DFT results

ZrRuGa (space group P6̄2m, No. 189) / DFT-r2SCAN / E_f: -0.71 eV/atom